First-principles data

LiAg2ScBi2 [C2/m, monoclinic]
functional: PET-MAD-S 1.6 (machine-learned potential)
remark: doubtful: the cell and its end members may not have kept one structure
energy of mixing from Li3ScBi2 and Ag3ScBi2 in the P-3m1 structure: -22.66 meV/atom